Crystal, Space group, System, Theory, Remark, Result
*CH3CH2OH → *CH3CHOH + *H on Ir(111) predosed with chlorine to 7.8 atoms nm⁻², -, cell cross-section 1.03 nm^2, rev-vdW-DF2, "this method missed its lab check on clean surfaces' barriers; the layer rearranges into a higher form than its reference, and a lower one may exist; the search may have missed a lower arrangement of the layer; the barrier may be too low, as DFT didn't follow the whole path", energy barrier for the surface reaction from the adsorbed initial state 1.02 eV
formation of Ru(CH2CHCH2)2(SiH3)2 from Ru(CH2CHCH2)2 and Si2H6 by gas-phase oxidative addition, -, -, transition-state theory with Eckart tunneling on PBE0-D3(BJ)//ωB97X-D3(BJ), "the same calculation in ωB97M-V missed its lab check on rates; in ωB97M-V at 300 °C it's limited by collisions, so only an upper bound; overstated, as the saddle lies below the reactants; may be far slower at low pressure", common logarithm of the high-pressure limiting rate coefficient in cm³ molecule⁻¹ s⁻¹ at 100 °C -9.5; common logarithm of the high-pressure limiting rate coefficient in cm³ molecule⁻¹ s⁻¹ at 200 °C -9.4; common logarithm of the high-pressure limiting rate coefficient in cm³ molecule⁻¹ s⁻¹ at 300 °C -9.4; common logarithm of the high-pressure limiting rate coefficient in cm³ molecule⁻¹ s⁻¹ at 400 °C -9.4
nitrogen on the oxygen site with added hydrogen near the interface of a-Al2O3 on a-InGa3Zn2O8, -, 6.3 Å into the a-InGa3Zn2O8 from interface 1, HISS, one site in one model; a metastable level in HSE06; the glass itself may hold the carrier; includes a wider rearrangement of the stack; an unsure charge correction; the same calculation in HSE06 missed its lab check, (+3/+2) charge transition level above the a-InGa3Zn2O8 VBM 2.91 eV
monoclinic IGZO, P2/m, "In-site W, Ga and Zn ordered in rows, charge +1, spin 1, on the In site with 6 O at a mean 2.19 Å, about C2h symmetry, nucleus: Zn with 4 O at 1.96 to 2.04 Å, 3.55 Å from the atom with the most spin, mean of 4 alike", DFT-HSE06, sensitive to the k-mesh, CQ(⁶⁷Zn) 7.93 MHz; EFG asymmetry parameter η 0.35; Voronoi atomic spin population ρ 0.002 electrons; s contribution to the site's PAW-sphere spin magnetisation 0.001 electrons; site-projected net spin of p character (PAW sphere) 0.001 electrons
an O vacancy with added S near the interface of amorphous HfO2 on amorphous In2O3, -, 2.4 Å into the amorphous In2O3 from interface 1, HISS, one site in one model; shallow levels aren't counted; the passivant doesn't stay bonded at the defect; a nearby site is lower; a lower state of another sort isn't counted; includes a wider rearrangement of the stack; a more oxidized form may be more stable; its depth differs with its charge, thermodynamically stable charge state with EF at the valence band maximum of amorphous In2O3 6 e; stable charge q with the Fermi energy at the amorphous In2O3 conduction-band edge 0.00 e
HBr adsorbed on Mo(321) precovered with 6.3 Br per nm², -, 1.11 nm² cell, optB88-vdW//rev-vdW-DF2, the same calculation in rev-vdW-DF2 missed its lab check on clean surfaces, adsorption energy ΔE_ads (exothermic negative) -0.25 eV
a-In-Ga-O (cation ratio In:Ga = 1:5), -, "O atom (bonded to 3 Ga; 2.70 Å from the defect) at an O vacancy holding one H (charge +1; as H on metal; the missing O was bonded to 3 Ga; nearest metals Ga at 1.8 Å, Ga at 1.9 Å, Ga at 2.2 Å, Ga at 3.6 Å and Ga at 3.8 Å)", HSE06 on r2SCAN geometries, such values missed their lab check; a learned potential made the glass, ¹⁷O quadrupole coupling C_Q (eQV_zz/h) 6.10 MHz
a single W adatom on two layers of pseudomorphic Nb on Ta(110), -, -, RPBE, not checked against measurements; the added element's arrangement is assumed, lowest-barrier direction's hop activation energy 0.488 eV
amorphous In-Ga-Zn oxide (In:Ga:Zn = 1:3:6), -, "O atom (bonded to 2 Ga and 2 Zn; 3.86 Å from the defect) at an O vacancy holding two H (charge 0; as two H on metals; the missing O was bonded to 3 In and 1 Zn; nearest metals Zn at 2.3 Å, In at 2.3 Å, In at 2.4 Å, In at 2.5 Å and In at 3.0 Å)", LAK on r2SCAN geometries, such values missed their lab check; a learned potential made the glass, ¹⁷O quadrupole coupling C_Q (eQV_zz/h) -1.65 MHz
α-cristobalite SiO2(101) surface with 4.9 single silanol groups per nm², -, "band of the Hf-O stretch of OH bonded to Hf (the 3rd highest in wavenumber of 3 such; 2 modes per cell) at the reacting site after the step O-HfCl(OH)2* + H2O → O-Hf(OH)3* + HCl (earlier: HfCl4 binds at O-H and loses Cl as HCl, then H2O replaces the grafted group's Cl with OH, releasing HCl (twice)), supercell cross-section 1.6 nm²", r2SCAN+rVV10, "the product may have lower forms; less sure, as it couples to atoms that were held", share of the assigned vibration in the band 61 %
t-phase HfO2 (P42/nmc) with 12.5% Al (cation-site basis) and 3.12% compensating O vacancies (O-site basis), -, "epitaxially strained to the (111) plane of the polar phase at 0% biaxial strain, in its own lowest-energy orientation, single Hf28Al4O62 SQS", r2SCAN+rVV10, "this method missed its lab check; a more distorted form of the stress-free polar phase is lower; the tetragonal cell is distorted, and is tetragonal only on average", energy relative to the polar orthorhombic Pca2_1 film -50.5 meV per formula unit
amorphous In-Ga oxide (In:Ga = 3:1), -, "O atom (bonded to 4 In; 3.46 Å from the defect) at an O vacancy (charge 0; the missing O was bonded to 4 In; nearest metals In at 1.7 Å, In at 2.2 Å, In at 2.4 Å, In at 2.8 Å and In at 3.3 Å)", DFT-r2SCAN, not checked against measurements; a learned potential made the glass; it may ionize in a larger cell; with the core hole its sign may differ, "O 1s binding energy shift in the initial-state approximation, relative to the O mean in the pristine film 0.10 eV; initial-state ΔBE(O 1s) vs. the same atom without the defect -0.12 eV"
diffusion of the pair of substitutional Cu and a vacancy on Ni sites along the Σ9 (221)[1-10] symmetric tilt grain boundary in CsCl-type NiAl, -, -, RPBE, not checked against measurements; a path might leave an antisite behind; a lower path may exist, "migration barrier along [11-4] 2.44 eV; lowest activation energy for migration along the boundary minus that in the bulk -0.51 eV; migration barrier in the easiest direction minus the bulk's, plus the segregation energy -1.04 eV"
monoclinic gallium(III) oxide, -, "vacancy–Zr defect pair (V_O–Zr_Ga), with the Ga site 6-coordinated by O (⟨d⟩ = 2.00 Å) and the O site 3-coordinated by Ga (⟨d⟩ = 1.87 Å), net spin moment 0 μ_B at q = +1, 1 μ_B at q = 0", DD-r2SCAN + one-dimensional multiphonon theory with HSE06 coupling, "the pair isn't bound at some charges; other routes probably dominate; such values missed their lab check badly, and real capture can be far faster", "electron trapping cross-section at 300 K, direct multiphonon mechanism, trap charge +1 before capture 2.4e-19 cm²"
gaseous YCl2, -, name: yttrium dichloride, binary-encounter-Bethe (BEB) theory on G0W0 levels//ωB97X-D3(BJ), not checked against measurements, total EI cross section (50 eV) 12.1 Å²; total EI cross section (70 eV) 12.2 Å²; total EI cross section (100 eV) 11.5 Å²; total EI cross section (200 eV) 8.68 Å²; total EI cross section (500 eV) 4.91 Å²; total EI cross section (1000 eV) 2.93 Å²
diffusion of the interstitial H along the coincidence interface of tetragonal MoSi2(110) with Si-terminated 3C-SiC(111), -, "4:9 supercell match, relative rotation 0.1°, with the strain (-2% and -2.3%) applied to SiC", RPBE, the same calculation in r2SCAN missed its lab check; an idealized interface, "migration barrier along [-111] 1.00 eV; in-plane diffusion barrier normal to [-111] 1.00 eV; lowest activation energy for migration along the boundary minus that in the bulk 0.64 eV; migration barrier in the easiest direction minus the bulk's, plus the segregation energy -0.52 eV"
"Ge(100)-(2×1):H,OH with one of each on every dimer and all OH along the same edge of the row", -, "Br atom (no bond to the surface; accepting 2 H bonds from O) of reacted HBr (split into Br (with no bond to the surface) and H (on O)), adsorbate coverage of 0.78 per nm²", r2SCAN ΔSCF on r2SCAN+rVV10 geometries, "its lab check passed, but had no case like this; other products may be lower", "Br 3d5/2 BE (vs. E_vac of the adsorbate-free surface, one-point calibration to experiment) 72.41 eV"
Cl loss from SiHCl3* to give SiHCl2* and Cl* on the Si-terminated (10-12) facet of TaSi2 already carrying 11.8 Si adatoms per nm², -, cell cross-section 1.53 nm^2, optB88-vdW//rev-vdW-DF2, not checked against measurements, "reaction energy E_rxn, non-interacting separate adsorbates -1.04 eV"
aqueous cleavage of the Si-O bond of the silicon oxynitride cluster model Si(NH2)2(OH)-OSiH3 by F⁻ with NH4⁺, -, "explicit solvation by 3 extra waters, 1 molar etchant in preassociated form, associative channel", ωB97M-V/SMD//B3LYP-D4, "this method missed its lab check; probably overstates the barrier, as another protonated group would leave first", "Gibbs free energy barrier at 25 °C (largest rise from the reactants or any preceding minimum, including off-path minima) 73.4 kJ mol⁻¹; log₁₀(k_TST/s⁻¹) per bond (25 °C, [preassociated etchant] = 1 M) -0.1"
reaction Rh(acac)(cod)* → Rh(acac)* + cod* on Rh(211) precovered with 7.3 CO per nm², -, "1.78 nm² cell, acac: acetylacetonate, cod: 1,5-cyclooctadiene", rev-vdW-DF2, this method missed its lab check on clean surfaces' barriers; DFT didn't follow the whole path, "energy barrier for the surface reaction from the adsorbed initial state 2.80 eV; Ea,app (from the gas-phase reactant) 0.77 eV"
"TiN(111), with a full layer of NH in the places of the next N", -, "S atom (in F4S, which has no bond to the surface; bonded to 4 F) of reacted SF6 (split into F4S (with no bond to the surface) and 2 × F (on Ti)), coverage 1.08 per nm²", PBEsol ΔSCF on r2SCAN+rVV10 geometries, "its lab check passed, but had no case like this; an idealized termination; other products may be lower; a charge-transfer final state, so the main line may lie higher", "EB(S 2p3/2) (EF = 0, calibrated to one experimental line) 168.19 eV"
O interstitial in an amorphous Ga-Zn mixed oxide (Ga:Zn = 1:1 by moles of metal), -, -, HSE06 (relaxed in HSE06), a learned potential made the glass; not checked against measurements; a lower hop is often missed, "standard deviation over sites of the lowest single-hop barrier (charge -2, the spare oxide ion moves on) 0.37 eV"
cubic Y2O3, Ia-3, "Sn on Y's site, on the Y site with 6 O neighbours at a mean 2.28 Å, net spin 0 μB at charge +1 and 1 μB at charge 0", DD-r2SCAN, one charge is never the lowest (negative U); the host also self-traps holes; such values missed their lab check, luminescence band width at 0 K for capture of a hole by the defect with charge 0 0.70 eV
hydroxylated α-Al2O3(0001) surface with 15.3 bridging OH groups per nm², -, "C atom (bonded to H and 2 C; one of 6 alike) of intact adsorbed Mg(EtCp)2, adsorbate coverage of 0.73 per nm²", PBEsol ΔSCF on r2SCAN+rVV10 geometries, "not checked against measurements; partly dissociated, with a bond stretched by over 18%", "core-level C 1s binding-energy shift (relative to C bonded to H, 2 C and Mg in gaseous Mg(EtCp)2, a mean over 6 such atoms) -2.88 eV"